First-principles data

[r²SCAN+D3(BJ)] TaSnS3Se (P3m1, No. 156) (remark: doubtful): DOS within ~0.4 eV of EF = 0.285 states/eV per atom